r2SCAN+D4 predicts that Si3H3OBr7·2H2O (P1) (no spin) has a volume of 20.9 Å³ per atom.

r2SCAN+rVV10 gives CsLiCd₃Te₄ (C222) a volume of 34.1 Å³ per atom.

DFT-r2SCAN gives Li₅Nd₄LuSe₂S₈ (P1̄) a volume of 22.3 Å³ per atom.

DFT-HSE06 predicts that SrSm2BeO5 (Pmc21) has a volume of 12.3 Å³ per atom.

r2SCAN+rVV10 gives WTe₂ (Pnnm) a volume of 23.7 Å³ per atom.

HSEsol predicts that CsMg₄P₃ (P4/mmm) has a volume of 24.5 Å³ per atom.

DFT-HSE06 predicts that BaGeWN₄ (I4̄) has a volume of 18.3 Å³ per atom.

DFT-PBE gives TiB₄F₃ (P4/mmm) a volume of 11.5 Å³ per atom.

DFT-r2SCAN gives Mn3Ni8BeAl4 (P4/mmm) a volume of 11.6 Å³ per atom.

DFT-PBE gives L21 Ni₂ZrIn a volume of 15.8 Å³ per atom.

DFT-r2SCAN predicts that AgP₄I (P1̄) has a volume of 24.5 Å³ per atom.

DFT-r2SCAN gives Ra₂NdBiO₆ (R3̄m) a volume of 18.3 Å³ per atom.

DFT-PBE predicts that Fe2C (P42/mnm) has a volume of 9.7 Å³ per atom.

DFT-PBE gives LaRu₂B₆ (Immm) a volume of 10.4 Å³ per atom.

DFT-r2SCAN gives Cs2Ta4O11 (R-3m) a volume of 20.2 Å³ per atom.

DFT-r2SCAN predicts that YThB8 (Cmmm) has a volume of 10.5 Å³ per atom.